DFT results

Calculations on SiSe (space group #216) with BEEF-vdW yield an enthalpy of formation of 0.46 eV atom⁻¹.

With revTPSS, we obtain for Ni6AlTe2 (space group I4mm) (remark: doubtful: it includes the strain energy of another functional's geometry) an enthalpy of formation of -0.29 eV atom⁻¹.

Calculations on Ti4IrNi3 (space group R-3m) with optB88-vdW (remark: doubtful: it includes the strain energy of another functional's geometry) yield an enthalpy of formation of -0.53 eV atom⁻¹.

With LDA, we obtain for K2ZnCoH6 (space group P-3m1) (remark: doubtful: it includes the strain energy of another functional's geometry) an enthalpy of formation of -0.31 eV atom⁻¹.

With rev-vdW-DF2, we obtain for ScInSeTe$_{2}$ (space group #166) (ordered, space group R$\bar{3}$m, 0% unlike pairs) an enthalpy of formation of -0.81 eV atom⁻¹.

With PBEsol, we obtain for Cs$_{2}$CdClI$_{3}$ (space group #71) an enthalpy of formation of -1.40 eV atom⁻¹.

Calculations on Ti$_{3}$Co$_{3}$IrAl (space group #20) with LDA (remark: doubtful: it includes the strain energy of another functional's geometry) yield an enthalpy of formation of -0.59 eV atom⁻¹.

Calculations on ordered ZnPbS$_{0.5}$SeTe$_{0.5}$ (space group #38) with HSE06 yield an enthalpy of formation of -0.49 eV atom⁻¹.

With r2SCAN, we obtain for MgIn$_{2}$O$_{4}$ (space group #64) an enthalpy of formation of -2.04 eV atom⁻¹.

Calculations on TaCoNi$_{2}$ (space group #59) with RPA@r²SCAN yield an enthalpy of formation of -0.23 eV atom⁻¹.

With LDA, we obtain for Ca$_{2}$CoNi$_{3}$ (space group #12) (remark: doubtful: it includes the strain energy of another functional's geometry) an enthalpy of formation of -0.14 eV atom⁻¹.

Calculations on Ni$_{5}$CuSi$_{4}$ (space group #123) with MACE-MPA-0 (machine-learned potential) yield an enthalpy of formation of -0.32 eV atom⁻¹.

Calculations on V4MnRu (space group P4/mmm) with r2SCAN yield an enthalpy of formation of -0.26 eV atom⁻¹.

Calculations on Ni$_{2}$In (space group #12) with MACE-MPA-0 (machine-learned potential) yield an enthalpy of formation of 0.01 eV atom⁻¹.

Calculations on ZnTi$_{2}$Te$_{4}$ (space group #12) with vdW-DF-C09 yield an enthalpy of formation of -0.55 eV atom⁻¹.

Calculations on TaB$_{12}$ (space group #225) with RPA@r²SCAN yield an enthalpy of formation of 0.00 eV atom⁻¹.

Calculations on C$_{4}$H$_{10}$Se (space group #1) with HSE06+D3(BJ) (remark: doubtful: it includes the strain energy of another functional's geometry) yield an enthalpy of formation of -0.16 eV atom⁻¹.

With TM, we obtain for ordered TiS$_{0.8}$Se$_{1.2}$ (space group #8) (ordered, space group Cm, 47% unlike pairs) (remark: doubtful: it includes the strain energy of another functional's geometry) an enthalpy of formation of -1.28 eV atom⁻¹.

With AM05, we obtain for TiV5C4 (space group P4/m) (remark: doubtful: it includes the strain energy of another functional's geometry) an enthalpy of formation of -0.44 eV atom⁻¹.

Calculations on InSb3STe5 (space group Cm) with PET-OMAD-S (machine-learned potential) (remark: doubtful: it includes the strain energy of another functional's geometry) yield an enthalpy of formation of -0.17 eV atom⁻¹.

Calculations on ordered Ba$_{0.5}$Ca$_{0.5}$Mg$_{2}$Bi$_{2}$ (space group #67) with r2SCAN yield an enthalpy of formation of -0.65 eV atom⁻¹.

Calculations on Cs3RbSe2 (space group Ibam) with PBEsol yield an enthalpy of formation of -1.08 eV atom⁻¹.

With rSCAN, we obtain for YCuF$_{6}$ (space group #148) (remark: doubtful: it includes the strain energy of another functional's geometry) an enthalpy of formation of -3.03 eV atom⁻¹.

Calculations on Sn$_{2}$Si$_{2}$CGe$_{3}$ (space group #35) with PET-OMAD-S (machine-learned potential) yield an enthalpy of formation of 0.28 eV atom⁻¹.

Calculations on Mg$_{2}$CoAl (space group #194) with OFR2 yield an enthalpy of formation of -0.05 eV atom⁻¹.

With SOGGA11, we obtain for C6H14P4O4Te2 (space group P-1) (remark: doubtful: it includes the strain energy of another functional's geometry) an enthalpy of formation of 0.00 eV atom⁻¹.

With r2SCAN, we obtain for GeSc$_{2}$S$_{2}$Te$_{2}$ (space group #44) an enthalpy of formation of -1.17 eV atom⁻¹.

With RPA@PBEsol, we obtain for Ag$_{3}$Ni (space group #123) (remark: doubtful: it includes the strain energy of another functional's geometry) an enthalpy of formation of 0.16 eV atom⁻¹.

Calculations on BaLaNiRuO$_{6}$ (space group #82) with HSE06 (remark: doubtful: it includes the strain energy of another functional's geometry) yield an enthalpy of formation of -2.18 eV atom⁻¹.

Calculations on Ti$_{2}$Nb$_{2}$WRu$_{3}$ (space group #107) with r2SCAN yield an enthalpy of formation of -0.46 eV atom⁻¹.

Calculations on GeP$_{2}$O$_{6}$F$_{2}$ (space group #147) with SevenNet-0+D3(BJ) (machine-learned potential) yield an enthalpy of formation of -2.20 eV atom⁻¹.

Calculations on GaAlO3 (space group Cmc21) with LDA (remark: doubtful: it includes the strain energy of another functional's geometry) yield an enthalpy of formation of -2.62 eV atom⁻¹.